First-principles data

* AuAsTe4 in C2/m, -0.75% uniaxial strain along [100]: HSE06 DOS within ~0.2 eV of EF 0.457 states/eV per atom